Calculated properties

With r²SCAN, we obtain for HfN₂Sc₂ (#166) an occupation n_3d per Sc atom of 1.7, a centre of gravity of the occupied Sc 3d states with respect to the Fermi energy of -2.52 eV, an occupation n_5d per Hf atom of 2.4, a centre of gravity of the occupied Hf 5d states with respect to the Fermi energy of -4.45 eV, an occupation n_2p per N atom of 4.2 and a centre of gravity of the occupied N 2p states with respect to the Fermi energy of -5.21 eV.

With r²SCAN, we obtain for BaCuGeSi₂Sr (#69) an occupation n_4p per Ge atom of 3.5, a centre of gravity of the occupied Ge 4p states with respect to the Fermi energy of -2.56 eV, an occupation n_3p per Si atom of 3.4 and a centre of gravity of the occupied Si 3p states with respect to the Fermi energy of -2.53 eV.

With r²SCAN+rVV10, we obtain for C₂₂H₃₂N₂NiO₁₀ (#1) an occupation n_2p per C atom of 2.7, a normalized first moment of the occupied C 2p projected density of states about the VBM of -5.34 eV, an occupation n_2p per O atom of 4.8 and a normalized first moment of the occupied O 2p projected density of states about the VBM of -4.62 eV.

With r²SCAN, we obtain for Al₃IrSi₂Y₃ (#189) an occupation n_3p per Si atom of 3.1 and a centre of gravity of the occupied Si 3p states with respect to the Fermi energy of -3.01 eV.

With r²SCAN, we obtain for TiRhGe (P-62m) an occupation n_4p per Ge atom of 3.1 and a centre of gravity of the occupied Ge 4p states with respect to the Fermi energy of -3.84 eV.

Calculations on AgAu₃Mg₂ (#12) with r²SCAN yield an occupation n_4d per Ag atom of 9.9, a centre of gravity of the occupied Ag 4d states with respect to the Fermi energy of -5.18 eV, an occupation n_5d per Au atom of 9.8 and a centre of gravity of the occupied Au 5d states with respect to the Fermi energy of -4.73 eV.

With r²SCAN, we obtain for Ba₂CuGa₆Rh (#166) an occupation n_4s per Ga atom of 1.2, a centre of gravity of the occupied Ga 4s states with respect to the Fermi energy of -6.37 eV, an occupation n_4p per Ga atom of 2.3 and a centre of gravity of the occupied Ga 4p states with respect to the Fermi energy of -3.07 eV.

With r²SCAN, we obtain for NiZrSe2 (P2/m) an occupation n_3d per Ni atom of 8.9, a centre of gravity of the occupied Ni 3d states with respect to the Fermi energy of -1.87 eV, an occupation n_4d per Zr atom of 3.0, a centre of gravity of the occupied Zr 4d states with respect to the Fermi energy of -3.63 eV, an occupation n_4p per Se atom of 4.5 and a centre of gravity of the occupied Se 4p states with respect to the Fermi energy of -4.72 eV.

Calculations on La2GaSi (P21/m) with r²SCAN yield an occupation n_4p per Ga atom of 2.2, a centre of gravity of the occupied Ga 4p states with respect to the Fermi energy of -1.90 eV, an occupation n_3p per Si atom of 2.9 and a centre of gravity of the occupied Si 3p states with respect to the Fermi energy of -2.15 eV.

Calculations on AuGa₂PdSr (#129) with r²SCAN yield an occupation n_4p per Ga atom of 2.4 and a centre of gravity of the occupied Ga 4p states with respect to the Fermi energy of -2.89 eV.

Calculations on Rb3K2InCl6 (C2/m) with r²SCAN+rVV10 yield an occupation n_4p per Rb atom of 6.0, a normalized first moment of the occupied Rb 4p projected density of states about the VBM of -9.88 eV, an occupation n_3p per K atom of 6.0, a normalized first moment of the occupied K 3p projected density of states about the VBM of -12.50 eV, an occupation n_5s per In atom of 1.9 and a normalized first moment of the occupied In 5s projected density of states about the VBM of -1.97 eV.

With r²SCAN, we obtain for In₃Mg₃Rh (#12) an occupation n_4d per Rh atom of 8.7, a centre of gravity of the occupied Rh 4d states with respect to the Fermi energy of -2.21 eV, an occupation n_5s per In atom of 1.3, a centre of gravity of the occupied In 5s states with respect to the Fermi energy of -5.65 eV, an occupation n_5p per In atom of 2.7 and a centre of gravity of the occupied In 5p states with respect to the Fermi energy of -2.99 eV.

Calculations on AgZn3Al (Cm) with r²SCAN yield an occupation n_4d per Ag atom of 9.8, a centre of gravity of the occupied Ag 4d states with respect to the Fermi energy of -5.73 eV, an occupation n_3d per Zn atom of 10, a centre of gravity of the occupied Zn 3d states with respect to the Fermi energy of -8.00 eV, an occupation n_3p per Al atom of 3.1 and a centre of gravity of the occupied Al 3p states with respect to the Fermi energy of -4.30 eV.

Calculations on GeRh₂Y₅ (#140) with r²SCAN yield an occupation n_4p per Ge atom of 3.3 and a centre of gravity of the occupied Ge 4p states with respect to the Fermi energy of -2.14 eV.

With r²SCAN, we obtain for Cu₂Ga₁₂Zn₅ (#12) an occupation n_3d per Cu atom of 9.7, a centre of gravity of the occupied Cu 3d states with respect to the Fermi energy of -3.84 eV, an occupation n_3d per Zn atom of 9.9, a centre of gravity of the occupied Zn 3d states with respect to the Fermi energy of -7.88 eV, an occupation n_4s per Ga atom of 1.2 and a centre of gravity of the occupied Ga 4s states with respect to the Fermi energy of -6.45 eV.

Calculations on Au₂BaIn (#194) with r²SCAN yield an occupation n_5p per In atom of 2.6 and a centre of gravity of the occupied In 5p states with respect to the Fermi energy of -2.82 eV.

Calculations on As₃La₂Rh₄Sb (#115) with r²SCAN yield an occupation n_4p per As atom of 3.4 and a centre of gravity of the occupied As 4p states with respect to the Fermi energy of -4.20 eV.

Calculations on Ag₂Cl₃HgI (#8) with r²SCAN+rVV10 yield an occupation n_3p per Cl atom of 5.6 and a normalized first moment of the occupied Cl 3p projected density of states about the VBM of -3.03 eV.

Calculations on Ce₂NaS₆Tl₃ (#12) with r²SCAN+rVV10 yield an occupation n_3p per S atom of 4.6 and a normalized first moment of the occupied S 3p projected density of states about the VBM of -1.79 eV.

Calculations on Rb2Si3B2O10 (Fdd2) with r²SCAN yield an occupation n_4p per Rb atom of 6.0, a normalized first moment of the occupied Rb 4p projected density of states about the VBM of -8.43 eV, an occupation n_3p per Si atom of 0.9, a normalized first moment of the occupied Si 3p projected density of states about the VBM of -4.58 eV, an occupation n_2p per B atom of 1.1 and a normalized first moment of the occupied B 2p projected density of states about the VBM of -5.26 eV.

Calculations on Cu₆RhZn (#187) with r²SCAN yield an occupation n_4d per Rh atom of 8.7, a centre of gravity of the occupied Rh 4d states with respect to the Fermi energy of -2.24 eV, an occupation n_3d per Cu atom of 9.8, a centre of gravity of the occupied Cu 3d states with respect to the Fermi energy of -2.92 eV, an occupation n_3d per Zn atom of 10 and a centre of gravity of the occupied Zn 3d states with respect to the Fermi energy of -7.64 eV.

Calculations on Gd3SbO7 (Cmcm) with r²SCAN yield an occupation n_5d per Gd atom of 1.1, a normalized first moment of the occupied Gd 5d projected density of states about the VBM of -2.51 eV, an occupation n_4f per Gd atom of 7.1, a normalized first moment of the occupied Gd 4f projected density of states about the VBM of -2.33 eV, an occupation n_5s per Sb atom of 0.7 and a normalized first moment of the occupied Sb 5s projected density of states about the VBM of -8.00 eV.

Calculations on H₅As₃O₁₀ (triarsenic acid) (#2) with r²SCAN+rVV10 yield an occupation n_2p per O atom of 4.9 and a normalized first moment of the occupied O 2p projected density of states about the VBM of -2.57 eV.

Calculations on MoTaW₂ (#47) with r²SCAN yield an occupation n_5d per Ta atom of 4.0, a centre of gravity of the occupied Ta 5d states with respect to the Fermi energy of -2.48 eV, an occupation n_5d per W atom of 4.9, a centre of gravity of the occupied W 5d states with respect to the Fermi energy of -2.63 eV, an occupation n_4d per Mo atom of 5.3 and a centre of gravity of the occupied Mo 4d states with respect to the Fermi energy of -2.50 eV.

With r²SCAN, we obtain for BaO₁₂Sn₄Sr₃ (#6) an occupation n_5p per Ba atom of 5.9, a normalized first moment of the occupied Ba 5p projected density of states about the VBM of -9.98 eV, an occupation n_5s per Sn atom of 0.6, a normalized first moment of the occupied Sn 5s projected density of states about the VBM of -6.55 eV, an occupation n_5p per Sn atom of 0.9 and a normalized first moment of the occupied Sn 5p projected density of states about the VBM of -3.69 eV.

With r²SCAN, we obtain for Ca₂Ge₄MnZn₃ (#115) an occupation n_3d per Mn atom of 5.6, a centre of gravity of the occupied Mn 3d states with respect to the Fermi energy of -3.07 eV, an occupation n_3d per Zn atom of 9.9, a centre of gravity of the occupied Zn 3d states with respect to the Fermi energy of -7.88 eV, an occupation n_4s per Ge atom of 1.7 and a centre of gravity of the occupied Ge 4s states with respect to the Fermi energy of -8.71 eV.

Calculations on PdPtSb (#129) with r²SCAN yield an occupation n_4d per Pd atom of 9.4, a centre of gravity of the occupied Pd 4d states with respect to the Fermi energy of -3.03 eV, an occupation n_5d per Pt atom of 9.1, a centre of gravity of the occupied Pt 5d states with respect to the Fermi energy of -3.87 eV, an occupation n_5s per Sb atom of 1.6 and a centre of gravity of the occupied Sb 5s states with respect to the Fermi energy of -10.27 eV.

With r²SCAN+rVV10, we obtain for AtBaF (#129) an occupation n_5p per Ba atom of 6.0, a normalized first moment of the occupied Ba 5p projected density of states about the VBM of -11.81 eV, an occupation n_6p per At atom of 5.7, a normalized first moment of the occupied At 6p projected density of states about the VBM of -1.01 eV, an occupation n_2p per F atom of 5.8 and a normalized first moment of the occupied F 2p projected density of states about the VBM of -4.12 eV.

With r²SCAN+rVV10, we obtain for C₁₆H₁₂FIO₂S (#2) an occupation n_2p per C atom of 2.7, a normalized first moment of the occupied C 2p projected density of states about the VBM of -4.89 eV, an occupation n_1s per H atom of 0.6, a normalized first moment of the occupied H 1s projected density of states about the VBM of -5.47 eV, an occupation n_2p per O atom of 4.4 and a normalized first moment of the occupied O 2p projected density of states about the VBM of -4.09 eV.

Calculations on PON (phosphorus oxynitride) (#9) with r²SCAN yield an occupation n_3p per P atom of 1.3, a normalized first moment of the occupied P 3p projected density of states about the VBM of -7.55 eV, an occupation n_2p per O atom of 4.7, a normalized first moment of the occupied O 2p projected density of states about the VBM of -5.62 eV, an occupation n_2p per N atom of 4.4 and a normalized first moment of the occupied N 2p projected density of states about the VBM of -3.27 eV.

Calculations on Br₆GeMnNa₂ (#146) with r²SCAN+U+rVV10 yield an occupation n_3d per Mn atom of 5.2, a normalized first moment of the occupied Mn 3d projected density of states about the VBM of -3.57 eV, an occupation n_4s per Ge atom of 2.0, a normalized first moment of the occupied Ge 4s projected density of states about the VBM of -6.16 eV, an occupation n_4p per Ge atom of 1.6 and an occupation n_4p per Br atom of 5.5.

Calculations on IrRh₂Zn₃Zr₃ (#189) with r²SCAN yield an occupation n_3d per Zn atom of 9.9 and a centre of gravity of the occupied Zn 3d states with respect to the Fermi energy of -7.24 eV.